Computed values

HSE06 on r²SCAN geometries predicts that an O atom (bonded to 2 In and 2 Zn; 3.29 Å from the defect) at an O vacancy with one H 4.2 Å away (charge -1; as H on metal; the missing O was bonded to 1 In and 3 Zn; the metals nearest to the vacant site are Ga at 1.5 Å, In at 1.8 Å, Zn at 2.5 Å, Zn at 2.6 Å and Zn at 3.3 Å) in In-Ga-Zn oxide (amorphous, 1:1:4 metal atomic ratio) (remark: such values missed their lab check; a learned potential made the glass; metals trap two of the electrons, and in HSE06 such forms are almost never as stable as charge +1) has a ¹⁷O C_Q of -2.23 MHz.

r²SCAN with semicore states predicts that an O atom (bonded to 3 In and 1 Ga at 1.90 to 2.35 Å) in amorphous In-Ga-O with In:Ga = 3:1 (defect-free, melt-quenched sample 8) (remark: such values missed their lab check; a learned potential made the glass) has a ¹⁷O C_Q of 1.48 MHz.

LAK on r²SCAN geometries gives an O atom (bonded to 2 In and 2 Zn at 1.90 to 2.21 Å) in amorphous In-Zn-O with In:Zn = 1:1 (defect-free, melt-quenched sample 5) (remark: such values missed their lab check; a learned potential made the glass) a ¹⁷O C_Q of -1.25 MHz.

HSE06 on r²SCAN geometries gives an O atom (bonded to 2 In, 1 Ga and 1 Zn; 2.52 Å from the defect) at an O vacancy with one H 3.6 Å away (charge -1; as H on metal; the missing O was bonded to 2 In, 1 Ga and 1 Zn; the metals nearest to the vacant site are Zn at 1.8 Å, In at 1.8 Å, Zn at 2.5 Å, In at 2.7 Å and In at 3.5 Å) in In-Ga-Zn oxide (amorphous, 4:1:1 metal atomic ratio) (remark: such values missed their lab check; a learned potential made the glass; it may ionize in a larger cell; metals trap two of the electrons, and in HSE06 such forms are almost never as stable as charge +1; the sign means little, as η is near 1) a ¹⁷O C_Q of 3.00 MHz.

LAK on r²SCAN geometries predicts that an O atom (bonded to 2 Ga and 1 Zn; 2.78 Å from the defect) at an O vacancy holding two H (charge +2; as one H on metal and a hydroxyl; the missing O was bonded to 2 Ga and 2 Zn; nearest metals Ga at 1.7 Å, Ga at 2.3 Å, Zn at 2.4 Å, Zn at 2.5 Å and Ga at 3.5 Å) in amorphous Ga-Zn oxide (Ga:Zn = 2:1) (remark: such values missed their lab check; a learned potential made the glass) has a ¹⁷O C_Q of 4.52 MHz.

LAK on r²SCAN geometries predicts that an O atom (neighbours Ga at 1.86 Å (which has 4 O), Ga at 2.04 Å (5 O), Zn at 2.14 Å (5 O), In at 2.41 Å (6 O); 2.33 Å from the defect) at an O vacancy (charge +2; the missing O was bonded to 2 Ga and 1 Zn; nearest metals Ga at 2.0 Å, Zn at 2.2 Å, Ga at 2.2 Å, Ga at 2.9 Å and Ga at 2.9 Å) in In-Ga-Zn oxide (amorphous, 1:3:2 metal atomic ratio) (remark: such values missed their lab check; a learned potential made the glass) has a ¹⁷O C_Q of -2.26 MHz and a quadrupole asymmetry parameter η of 0.48.

r²SCAN predicts that an O atom (bonded to 1 In and 2 Ga; 3.29 Å from the defect) at an O vacancy holding two H (charge +2; as one H on metal and a hydroxyl; the missing O was bonded to 1 In and 2 Ga; nearest metals Ga at 1.8 Å, In at 2.2 Å, Ga at 2.5 Å, Ga at 3.4 Å and Ga at 3.8 Å) in In-Ga-Zn oxide (amorphous, 2:3:1 metal atomic ratio) (remark: such values missed their lab check; a learned potential made the glass) has a ¹⁷O C_Q of 4.93 MHz and a quadrupole asymmetry parameter η of 0.57.

LAK on r²SCAN geometries gives an O atom (bonded to 3 In and 1 Zn; 3.71 Å from the defect) at an O vacancy holding one H (charge -1; as H on metal; the missing O was bonded to 2 In and 2 Zn; nearest metals Zn at 1.8 Å, In at 1.8 Å, Zn at 2.3 Å, In at 2.3 Å and Zn at 3.3 Å) in amorphous In-Zn-O with In:Zn = 2:1 (remark: such values missed their lab check; a learned potential made the glass; the structure isn't a minimum in HSE06; it may ionize in a larger cell; metals trap two of the electrons, and in HSE06 such forms are almost never as stable as charge +1) a ¹⁷O C_Q of 2.61 MHz.

LAK on r²SCAN geometries predicts that an O atom (bonded to 2 Ga and 1 Zn; 2.24 Å from the defect) at interstitial H (charge -1; as H on metal; nearest metals Ga at 1.5 Å, Zn at 2.8 Å, Zn at 2.9 Å, Ga at 3.1 Å and Ga at 3.2 Å) in amorphous Ga-Zn-O with Ga:Zn = 1:1 (remark: such values missed their lab check; a learned potential made the glass; usually not the lowest form at this charge) has a ¹⁷O C_Q of 4.54 MHz.

r²SCAN gives an O atom (bonded to 2 In, 1 Ga and 1 Zn; 3.22 Å from the defect) at interstitial H (charge -1; as H on metal; nearest metals Zn at 1.8 Å, In at 1.8 Å, In at 2.7 Å, Zn at 3.3 Å and Zn at 3.3 Å) in In-Ga-Zn oxide (amorphous, 3:2:1 metal atomic ratio) (remark: such values missed their lab check; a learned potential made the glass; usually not the lowest form at this charge; the sign means little, as η is near 1) a ¹⁷O C_Q of -2.25 MHz and a quadrupole asymmetry parameter η of 0.94.

r²SCAN with semicore states gives an O atom (bonded to 2 In and 2 Ga at 1.84 to 2.64 Å) in In-Ga-Zn oxide (amorphous, 3:1:1 metal atomic ratio) (defect-free, melt-quenched sample 8) (remark: such values missed their lab check; a learned potential made the glass) a ¹⁷O C_Q of 4.72 MHz.

LAK on r²SCAN geometries gives an O atom (neighbours Zn at 1.87 Å (which has 3 O), Zn at 2.02 Å (4 O), Zn at 2.08 Å (4 O), In at 2.26 Å (5 O); 1.49 Å from the defect) at an O vacancy (charge +2; the missing O was bonded to 1 In and 3 Zn; nearest metals Zn at 2.1 Å, Zn at 2.1 Å, In at 2.5 Å, Zn at 2.8 Å and In at 3.3 Å) in amorphous In-Zn-O with In:Zn = 1:3 (remark: such values missed their lab check; a learned potential made the glass; the sign means little, as η is near 1) a ¹⁷O C_Q of -1.27 MHz and a quadrupole asymmetry parameter η of 0.60.

LAK on r²SCAN geometries gives an O atom (bonded to 3 In and 1 Zn at 2.03 to 2.28 Å) in In-Ga-Zn oxide (amorphous, 10:1:1 metal atomic ratio) (defect-free, melt-quenched sample 5) (remark: such values missed their lab check; a learned potential made the glass) a ¹⁷O C_Q of -2.89 MHz.

r²SCAN gives an O atom (bonded to 1 Ga and 3 Zn; 3.41 Å from the defect) at an O vacancy (charge +2; the missing O was bonded to 1 Ga and 2 Zn; nearest metals Zn at 1.8 Å, Ga at 1.9 Å, Zn at 2.2 Å, Ga at 3.1 Å and Zn at 3.4 Å) in amorphous Ga-Zn-O with Ga:Zn = 1:2 (remark: such values missed their lab check; a learned potential made the glass; includes a lasting rearrangement of the glass) a ¹⁷O C_Q of 3.19 MHz and a quadrupole asymmetry parameter η of 0.61.

r²SCAN predicts that an O atom (bonded to 1 In, 1 Ga and 2 Zn; to 1 In, 1 Ga and 1 Zn without the defect; 2.52 Å from the defect) at an O vacancy with one H 3.0 Å away (charge -1; as H on metal; the missing O was bonded to 1 In, 1 Ga and 1 Zn; the metals nearest to the vacant site are Zn at 1.6 Å, In at 2.0 Å, Ga at 2.5 Å, Zn at 3.1 Å and Zn at 3.5 Å) in amorphous InGaZnO4 (cooled at 270 K/ps) (remark: such values missed their lab check; a learned potential made the glass; it may ionize in a larger cell; metals trap two of the electrons, and in HSE06 such forms are almost never as stable as charge +1; includes a lasting rearrangement of the glass) has a ¹⁷O C_Q of -2.10 MHz and a quadrupole asymmetry parameter η of 0.34.

LAK on r²SCAN geometries predicts that an O atom (bonded to 1 In and 2 Ga; 2.37 Å from the defect) at interstitial H (charge -1; as a hydroxyl; nearest metals Ga at 2.4 Å, Zn at 2.4 Å, Ga at 2.5 Å, Ga at 2.5 Å and In at 2.8 Å) in amorphous In-Ga-Zn oxide (In:Ga:Zn = 1:4:1) (remark: such values missed their lab check; a learned potential made the glass; metals trap two of the electrons, and in HSE06 such forms are almost never as stable as charge +1) has a ¹⁷O C_Q of 4.89 MHz.

LAK on r²SCAN geometries gives an O atom (bonded to 1 In and 2 Ga; 3.66 Å from the defect) at interstitial H (charge +1; as a hydroxyl; nearest metals Ga at 2.3 Å, Ga at 2.5 Å, Ga at 2.7 Å, In at 2.9 Å and In at 3.1 Å) in amorphous In-Ga-O with In:Ga = 1:5 (remark: such values missed their lab check; a learned potential made the glass) a ¹⁷O C_Q of 4.62 MHz.

HSE06 on r²SCAN geometries predicts that an O atom (bonded to 3 In and 1 Ga; 3.84 Å from the defect) at an O vacancy holding two H (charge +2; as one H on metal and a hydroxyl; the missing O was bonded to 4 In; nearest metals In at 2.1 Å, In at 2.2 Å, In at 2.5 Å, In at 2.6 Å and Ga at 3.6 Å) in amorphous In-Ga-O with In:Ga = 2:1 (remark: such values missed their lab check; a learned potential made the glass) has a ¹⁷O C_Q of 2.48 MHz.

LAK on r²SCAN geometries gives an O atom (bonded to 2 Ga and 2 Zn; to 1 Ga and 2 Zn without the defect; 2.68 Å from the defect) at an O vacancy holding two H (charge 0; as two H on metals; the missing O was bonded to 4 Zn; nearest metals Zn at 2.0 Å, Zn at 2.1 Å, Zn at 2.4 Å, Zn at 2.8 Å and Zn at 2.9 Å) in amorphous Ga-Zn oxide (Ga:Zn = 1:5) (remark: such values missed their lab check; a learned potential made the glass; includes a lasting rearrangement of the glass) a ¹⁷O C_Q of 1.76 MHz.

LAK on r²SCAN geometries gives an O atom (bonded to 4 Zn; 3.61 Å from the defect) at interstitial H (charge -1; as H on metal; nearest metals Zn at 1.7 Å, In at 1.9 Å, Zn at 2.2 Å, Zn at 3.3 Å and Zn at 3.3 Å) in In-Ga-Zn oxide (amorphous, 5:1:6 metal atomic ratio) (remark: such values missed their lab check; a learned potential made the glass; usually not the lowest form at this charge; the sign means little, as η is near 1) a ¹⁷O C_Q of 1.29 MHz.

r²SCAN gives an O atom (bonded to 3 Ga; 3.95 Å from the defect) at interstitial H (charge -1; as H on metal; nearest metals In at 1.8 Å, Ga at 1.9 Å, Ga at 2.6 Å, In at 2.7 Å and Ga at 3.2 Å) in amorphous In-Ga-O with In:Ga = 1:2 (remark: such values missed their lab check; a learned potential made the glass; usually not the lowest form at this charge) a ¹⁷O C_Q of 6.11 MHz and a quadrupole asymmetry parameter η of 0.20.

LAK on r²SCAN geometries gives an O atom (neighbours Ga at 1.84 Å (which has 4 O), Zn at 2.13 Å (4 O), In at 2.24 Å (5 O), In at 2.57 Å (6 O); 2.79 Å from the defect) at an O vacancy holding one H (charge +1; as H on metal; the missing O was bonded to 1 Ga and 3 Zn; nearest metals Zn at 1.8 Å, Zn at 2.0 Å, Zn at 2.3 Å, Ga at 2.9 Å and Zn at 3.4 Å) in In-Ga-Zn oxide (amorphous, 2:1:3 metal atomic ratio) (remark: such values missed their lab check; a learned potential made the glass) a ¹⁷O C_Q of 4.45 MHz and a quadrupole asymmetry parameter η of 0.73.

LAK on r²SCAN geometries gives an O atom (bonded to 3 Ga at 1.84 to 2.01 Å) in amorphous In-Ga oxide (In:Ga = 1:1) (defect-free, quenched sample 5) (remark: such values missed their lab check; a learned potential made the glass) a ¹⁷O C_Q of 4.74 MHz.

HSE06 on r²SCAN geometries gives an O atom (bonded to 4 In; 3.10 Å from the defect) at an O vacancy holding one H (charge +1; as H on metal; the missing O was bonded to 4 In; nearest metals In at 2.0 Å, In at 2.1 Å, In at 2.2 Å, In at 2.9 Å and In at 3.5 Å) in amorphous In2O3 (remark: such values missed their lab check; a learned potential made the glass) a ¹⁷O C_Q of 3.24 MHz.

r²SCAN predicts that an O atom (bonded to 3 In and 1 Zn; 2.56 Å from the defect) at interstitial H (charge -1; as H on metal; nearest metals Zn at 1.6 Å, In at 2.1 Å, In at 2.6 Å, In at 3.0 Å and In at 3.4 Å) in In-Ga-Zn oxide (amorphous, 2:1:2 metal atomic ratio) (remark: such values missed their lab check; a learned potential made the glass; usually not the lowest form at this charge) has a ¹⁷O C_Q of -3.06 MHz and a quadrupole asymmetry parameter η of 0.44.

HSE06 on r²SCAN geometries gives an O atom (bonded to 1 In and 3 Zn; 3.06 Å from the defect) at an O vacancy holding one H (charge -1; as H on metal; the missing O was bonded to 4 Zn; nearest metals Zn at 1.7 Å, Zn at 1.8 Å, Zn at 2.3 Å, Zn at 3.2 Å and Zn at 3.4 Å) in amorphous In-Zn oxide (In:Zn = 1:2) (remark: such values missed their lab check; a learned potential made the glass; it may ionize in a larger cell; metals trap two of the electrons, and in HSE06 such forms are almost never as stable as charge +1; includes a lasting rearrangement of the glass) a ¹⁷O C_Q of 2.55 MHz.

LAK on r²SCAN geometries predicts that an O atom (bonded to 3 Ga; 1.42 Å from the defect) at an O vacancy (charge +2; the missing O was bonded to 3 Ga; nearest metals Ga at 1.6 Å, Ga at 2.2 Å, Ga at 2.6 Å, Ga at 3.3 Å and Ga at 3.4 Å) in amorphous Ga-Zn oxide (Ga:Zn = 5:1) (remark: such values missed their lab check; a learned potential made the glass; includes a lasting rearrangement of the glass) has a ¹⁷O C_Q of 5.31 MHz.

r²SCAN with semicore states gives an O atom (bonded to 4 Zn at 1.92 to 1.97 Å) in amorphous In-Zn-O with In:Zn = 1:5 (defect-free, melt-quenched sample 4) (remark: such values missed their lab check; a learned potential made the glass) a ¹⁷O C_Q of 1.57 MHz.

LAK on r²SCAN geometries predicts that an O atom (bonded to 1 In and 3 Zn at 1.92 to 2.24 Å) in In-Ga-Zn oxide (amorphous, 1:3:6 metal atomic ratio) (defect-free, melt-quenched sample 5) (remark: such values missed their lab check; a learned potential made the glass) has a ¹⁷O C_Q of -2.11 MHz.

r²SCAN with semicore states predicts that an O atom (bonded to 2 In and 1 Zn at 1.96 to 2.12 Å) in amorphous In-Zn oxide (In:Zn = 5:1) (defect-free, quenched sample 7) (remark: such values missed their lab check; a learned potential made the glass) has a ¹⁷O C_Q of 2.76 MHz.

LAK on r²SCAN geometries predicts that an O atom (bonded to 3 In and 1 Zn; 2.56 Å from the defect) at an O vacancy holding one H (charge -1; as H on metal; the missing O was bonded to 1 In, 1 Ga and 2 Zn; nearest metals In at 1.6 Å, Ga at 1.6 Å, Zn at 2.5 Å, Ga at 2.9 Å and Zn at 2.9 Å) in amorphous In-Ga-Zn oxide (In:Ga:Zn = 1:1:2) (remark: such values missed their lab check; a learned potential made the glass; metals trap two of the electrons, and in HSE06 such forms are almost never as stable as charge +1; the sign means little, as η is near 1) has a ¹⁷O C_Q of 1.84 MHz.

r²SCAN gives an O atom (bonded to 2 Ga and 2 Zn; 3.58 Å from the defect) at interstitial H (charge +1; as a hydroxyl; nearest metals Ga at 2.4 Å, Ga at 2.4 Å, Zn at 2.6 Å, Zn at 2.7 Å and In at 2.8 Å) in In-Ga-Zn oxide (amorphous, 1:2:1 metal atomic ratio) (remark: such values missed their lab check; a learned potential made the glass) a ¹⁷O C_Q of 3.85 MHz and a quadrupole asymmetry parameter η of 0.70.